When MoTi (space group Cmmm) (-1% biaxial strain in the (001) plane) is calculated with EAM (force field) (remark: doubtful: it relaxed to a cell whose proportions differ from the given one's by over 8%), the volume is 16.3 Å³/atom. We ran DFT (PBEsol) on ordered In<sub>0.5</sub>Al<sub>0.5</sub>P (space group P-4m2) and found that its volume is 22.8 Å³/atom. When a 2D sheet of chromium thiophosphate is calculated with rVV10, the electron affinity is 5.10 eV. When GaB<sub>3</sub>N<sub>2</sub>P<sub>2</sub> (space group Pmm2) is calculated with PET-OMAD-S+D3(BJ) (machine-learned potential) (remark: without LO-TO splitting), the top optical phonon is 1455 cm-1. When Na4RuIrO6 (space group C2) (at 4 GPa) is calculated with DFT (PBE), the net moment is 0.25 μB/atom. When PdNiLi<sub>4</sub>As<sub>4</sub> (space group C2/m) is calculated with DFT (LDA), the density of states within about 0.2 eV of the Fermi level is 0.204 states/eV per atom. We ran DFT (r2SCAN) on Sn<sub>3</sub>Cd<sub>3</sub>Cu<sub>2</sub>O<sub>8</sub> (space group C2) and found that its mean electron mass is 0.52 m_e. When InGaAlP3 (space group P3m1) (+1% biaxial strain in the (10-10) plane) is calculated with DFT (PBE), the calculated band gap is 1.19 eV.